{"compound": "Ge5 S1 Se2 Te2", "space_group": "Cm", "system": "-1.5% biaxial strain parallel to (001)", "method": "HSE06@PBE", "remark": "doubtful: the step to a band edge, which was taken from another method's bands, may not hold here", "computed band gap [eV]": 0.4}
{"compound": "Cd1 Mg1 Se3 Zn1", "space_group": "P3m1", "method": "HSE06@PBE", "computed band gap [eV]": 2.0}